First-principles data

PBE0-D3(BJ) predicts that the gas-phase reaction In(CH2SiMe3)Cl2 → InCl2 + CH2SiMe3 has a length of the In-C bond to the dissociating ligand before dissociation of 2.124 Å, a summed Wiberg-Mayer bond order to the departing ligand of 0.87, a relaxed force constant of the cleaved bond, before cleavage of 200 N/m, a net charge on the dissociating ligand in the undissociated reactant from Bader analysis of -0.25 e and a De (frozen fragment geometries) of 302 kJ/mol. ωB97M-V/SMD//B3LYP-D4 gives the scission of the Si-N bond of Si(OH)3-N(SiH3)2 (a Si3N4 model cluster) by HF2⁻ in aqueous solution (plus 3 explicit H2O, etchant conc. 1 M, proceeding associatively) (remark: this method missed its lab check) a Gibbs free energy change from the separated reactants to the product complex at 25 °C of -29.6 kJ/mol. scalar-relativistic r2SCAN predicts that an isolated pair of neutral N and Ta atoms (lowest electronic state found, positive if the Ta end is positive) has a dipole moment at R = 1.1 Å of -0.80 D, a dipole moment at R = 1.2 Å of 0.45 D, a dipole moment at R = 1.3 Å of 1.07 D, a dipole moment at R = 1.4 Å of 2.06 D and a dipole moment at R = 1.5 Å of 2.91 D. r2SCAN+rVV10//rev-vdW-DF2 gives the (010) zirconium disilicide surface [Cmcm, No. 63] (outer planes as cut: Zr/Si2/Zr/Si at depths of 0.0/2.1/4.3/5.0 Å, axes: 3.7 × 14.8 × 3.7 Å) (remark: not checked against measurements) a specific surface energy (at mid-range chemical potentials) of 3.79 J/m2.